Simulation summary

Within SevenNet-l3i5 (machine-learned potential), the neutral point defect Va_{Mo} (site 3 of 3) in Mo3ReS8 (Pmm2) (24-atom simulation cell, with respect to the elemental phases) (remark: doubtful: it includes the strain energy of another functional's geometry) is found to have a defect formation energy of 4.79 eV.